Crystal; Space group; Functional; DOS(EF) [per eV per atom]
Sr4Rh3O10; I4/mmm; r2SCAN; 0.56
Zr2Cr3Ir; Cmcm; r2SCAN; 0.76
Ba2ZnGa4Si3; P-4m2; r2SCAN; 0.26
Ti5Pd4Cu; Pmmm; r2SCAN; 0.78
Sc3Se4; Cmmm; r2SCAN; 0.29
Sr2ThHfP4; P2/m; r²SCAN+rVV10; 0.008
YFe6Si6; P6/mmm; r2SCAN; 0.34
ScNiB4; Pbam; r2SCAN; 0.30